Computed values

crystal	symmetry	system	functional	remark	result
fcc Nb	-	-	r2SCAN	doubtful: it includes the strain energy of another functional's geometry	energy relative to bcc 325.6 meV atom⁻¹
Sn3SiGe5C9	P31m	+2% biaxial strain in the (0001) plane	SevenNet-0 (machine-learned potential)	-	energy difference ΔE with respect to the unstrained lattice 12.00 meV atom⁻¹; half-trace of the in-plane stress tensor (compression negative) 6.971 GPa